Calculated properties

| Crystal | Symmetry | System | Functional | Remark | Lowest ω$_{opt}$(Γ) (< 0 if imaginary) [cm^-1] |
|---|---|---|---|---|---|
| Sr$_{2}$NI (strontium nitride iodide) | R$\bar{3}$m, No. 166 | on the lattice of Ba2NI | SevenNet-0 (machine-learned potential) | - | 32.36 |
| ordered Mg$_{0.5}$Cd$_{0.25}$Zn$_{0.25}$S | Cm, No. 8 | - | MACE-MPA-0 (machine-learned potential) | - | 52.37 |
| La2Pd2ZnSn | No. 7 | - | DFT (PBEsol) | - | 37.95 |
| WO$_{3}$ (tungstia) | Pm$\bar{3}$m, No. 221 | - | DFT (PBE) | - | -289.6 |
| ordered Hg$_{0.5}$Zn$_{0.5}$Se | P3m1, No. 156 | - | PET-OMat-S (machine-learned potential) | - | 19.60 |
| NbHf$_{3}$C$_{4}$ | R$\bar{3}$m, No. 166 | - | MACE-MPA-0 (machine-learned potential) | - | 99.39 |
| PdSr$_{2}$O$_{3}$ | Immm, No. 71 | +3.6% biaxial strain in the (001) plane | DFT (r2SCAN) | - | 43.51 |
| MgSnN$_{2}$ (magnesium tin nitride) | P3m1, No. 156 | - | DFT-LDA | doubtful | 135.2 |
| ZnGeN$_{2}$ (zinc germanium dinitride) | P3m1, No. 156 | on the lattice of ZnSiN2 | MACE-MPA-0 (machine-learned potential) | - | 109.6 |
| SiP$_{2}$O$_{7}$ (silicon diphosphate) | P6$_{3}$/m, No. 176 | +3% biaxial strain in the (0001) plane | DFT (PBEsol) | doubtful | 68.78 |
| Hg$_{2}$SrAs$_{2}$ | I4/mmm, No. 139 | - | PET-OMat-S (machine-learned potential) | - | 25.71 |
| ordered ZnSe$_{0.5}$Te$_{0.5}$ | P3m1, No. 156 | - | DFT (PBEsol) | - | 37.28 |